Within r2SCAN, Cu<sub>3</sub>Ti<sub>2</sub>O<sub>6</sub> (space group C2/m, monoclinic) is found to have an E<sub>f</sub> of -2.06 eV/atom.
Co3Te8 (space group R-3) was studied in r2SCAN, where its E<sub>f</sub> equals -0.10 eV/atom.
Within r2SCANh, KCaSb (space group Pnma, orthorhombic) is found to have an E<sub>f</sub> of -1.02 eV/atom.
Within r2SCAN, Li2ScIn (space group P63/mmc) is found to have an E<sub>f</sub> of -0.27 eV/atom.
Within HSEsol, LiBaSb (space group P6<sub>3</sub>/mmc, hexagonal) is found to have an E<sub>f</sub> of -1.11 eV/atom.
L21 Co<sub>2</sub>NbAl was studied in PBE, where its E<sub>f</sub> equals -0.43 eV/atom.
Ti<sub>2</sub>MoN<sub>3</sub> (space group P-62m, hexagonal) was studied in r2SCAN, where its E<sub>f</sub> equals -1.34 eV/atom.
BaAg<sub>2</sub>Sb<sub>4</sub> (space group Fddd, orthorhombic) was studied in r2SCAN, where its E<sub>f</sub> equals -0.32 eV/atom.
La3RhAu4Zn (space group Amm2) was studied in r2SCAN, where its E<sub>f</sub> equals -0.81 eV/atom.
Within r2SCAN, LaCeAl2O6 (space group R32) is found to have an E<sub>f</sub> of -3.59 eV/atom.
LiNiSi2 (space group Cmcm) was studied in r2SCAN, where its E<sub>f</sub> equals -0.40 eV/atom.
Within r2SCAN+U, Cu<sub>2</sub>NiF<sub>6</sub> (space group P2<sub>1</sub>/c, monoclinic) is found to have an E<sub>f</sub> of -1.98 eV/atom.
BaIn2As2 (space group R-3m) was studied in r2SCAN, where its E<sub>f</sub> equals -0.81 eV/atom.
Within r2SCAN, BPO<sub>4</sub> (space group C222<sub>1</sub>, orthorhombic) is found to have an E<sub>f</sub> of -2.46 eV/atom.
ScPd4AuGe (space group P4/mmm) was studied in r2SCAN, where its E<sub>f</sub> equals -0.71 eV/atom.
Cs<sub>4</sub>FeS<sub>2</sub>I<sub>2</sub> (space group C2/m, monoclinic) was studied in r2SCAN+rVV10, where its E<sub>f</sub> equals -1.35 eV/atom.